First-principles data

* trigonal PbFe2Ba3O9 [P-3m1, no. 164]: GGA-PBEsol electronic density of states near the Fermi level (within about 0.4 eV) 0.292 states/eV per atom, near-EF spin polarization -29.62 %, largest on-site spin moment 2.995 μB
* Pt10CdIn [Cmmm]: GGA-PBEsol electronic density of states near the Fermi level (within about 0.4 eV) 0.857 states/eV per atom
* trigonal AuLiNaF6 [P-31c, no. 163]: OFR2 (remark: doubtful: the average over energy may be far from the value at the Fermi level itself, and can even change the other way) electronic density of states near the Fermi level (within about 0.4 eV) 0.610 states/eV per atom
* Mn4P3 [C2/m], at 3 GPa: r²SCAN electronic density of states near the Fermi level (within about 0.4 eV) 0.481 states/eV per atom, near-EF spin polarization -21.00 %, largest on-site spin moment 3.141 μB
* orthorhombic Ru4OsCrTa6 [Immm, no. 71]: r²SCAN electronic density of states near the Fermi level (within about 0.4 eV) 0.825 states/eV per atom
* rhombohedral Pt3Pd3Co [R3m, no. 160], in the ferromagnetic phase: BEEF-vdW electronic density of states near the Fermi level (within about 0.4 eV) 1.378 states/eV per atom, near-EF spin polarization -18.25 %, largest on-site spin moment 1.979 μB
* cubic Fe13Ge3 [Pm-3m, no. 221], under uniaxial strain of +1.5% in the [111] direction: r²SCAN electronic density of states near the Fermi level (within about 0.4 eV) 0.663 states/eV per atom, near-EF spin polarization -42.85 %, largest on-site spin moment 2.773 μB
* monoclinic Pb5Si4C3 [Pm, no. 6], P = 1 GPa: GGA-PBEsol electronic density of states near the Fermi level (within about 0.4 eV) 0.272 states/eV per atom
* NpNi2Si2 [I4/mmm], +0.75% biaxial strain in the (110) plane: mBEEF electronic density of states near the Fermi level (within about 0.4 eV) 0.963 states/eV per atom, near-EF spin polarization -2.12 %, largest on-site spin moment 3.402 μB
* trigonal ordered Sc4.5Al1.5N [P-3m1, no. 164]: GGA-PBEsol (remark: doubtful: the average over energy may be far from the value at the Fermi level itself, and can even change the other way) electronic density of states near the Fermi level (within about 0.4 eV) 0.753 states/eV per atom
* monoclinic SnCa3Ge5P6 [Cm, no. 8]: HSE electronic density of states near the Fermi level (within about 0.4 eV) 0.072 states/eV per atom
* orthorhombic ordered PtGe0.5Sn0.5 [Fdd2, no. 43]: optB88-vdW electronic density of states near the Fermi level (within about 0.4 eV) 0.410 states/eV per atom
* monoclinic Ga7Ge5 [Cm, no. 8]: r2SCAN+rVV10 electronic density of states near the Fermi level (within about 0.4 eV) 0.416 states/eV per atom
* trigonal Ti2Si2MoC5 [P3m1, no. 156], P3m1 ordered phase, 25% dissimilar pairs: LDA electronic density of states near the Fermi level (within about 0.4 eV) 0.322 states/eV per atom
* orthorhombic Cr2B, under uniaxial strain of +4.5% in the [100] direction: r2SCAN+rVV10 (remark: doubtful: the average over energy may be far from the value at the Fermi level itself, and can even change the other way) electronic density of states near the Fermi level (within about 0.4 eV) 0.765 states/eV per atom
* D024 TiPt3 [P63/mmc], +3.38% shear strain between [0001] and [11-20]: WC electronic density of states near the Fermi level (within about 0.4 eV) 0.560 states/eV per atom
* tetragonal In3NiAg12 [P4/mmm, no. 123], under uniaxial strain of +2.4% in the [001] direction: GGA-PBEsol electronic density of states near the Fermi level (within about 0.4 eV) 0.357 states/eV per atom, strain energy per atom 1.418 meV per atom, longitudinal stress in uniaxial tension (+) or compression (−) 1.268 GPa
* Mg4NiRhFe2Sb4 [I222]: HISS electronic density of states near the Fermi level (within about 0.4 eV) 0.199 states/eV per atom, near-EF spin polarization 14.33 %, largest on-site spin moment 3.197 μB
* Sc2BiSb [P3m1], P3m1 order with 25% unlike pairs: r2SCAN-L electronic density of states near the Fermi level (within about 0.4 eV) 0.243 states/eV per atom
* tetragonal Zn3AuPdNi [I4/mmm, no. 139], (110) in-plane biaxial strain of -1.5%: HSEsol electronic density of states near the Fermi level (within about 0.4 eV) 0.242 states/eV per atom
* triclinic GaIn2Zn2Ge [P-1, no. 2], P-1 ordered phase, 67% dissimilar pairs: HSE electronic density of states near the Fermi level (within about 0.4 eV) 0.310 states/eV per atom
* monoclinic Al4CoNb2 [Cm, no. 8], in the ferromagnetic phase: HSE electronic density of states near the Fermi level (within about 0.4 eV) 0.247 states/eV per atom, near-EF spin polarization -0.17 %, largest on-site spin moment 1.838 μB
* monoclinic Nb3Ta8 [C2/m, no. 12], (001) in-plane biaxial strain of -3%: GGA-PBEsol electronic density of states near the Fermi level (within about 0.4 eV) 1.304 states/eV per atom, strain energy per atom 28.41 meV per atom, mean biaxial stress (tension positive) -8.573 GPa
* monoclinic Pb11SnAg2Ni6 [Pm, no. 6]: SOGGA11 electronic density of states near the Fermi level (within about 0.4 eV) 0.504 states/eV per atom